First-principles data

Crystal & System & Method & Effective coordination number (ECN) of Cl & Mean bond length around Cl [angstrom] \\
\hline
polar Pca2₁ phase of ZrO$_2$ with 6.25 cat.% Y and Cl on 3.12% of anion sites & relaxed lattice parameters and positions (zero stress), one Zr$_{30}$Y$_2$O$_{62}$Cl$_2$ SQS, no configurational averaging & r2SCAN+rVV10 & 3.1 & 2.521 \\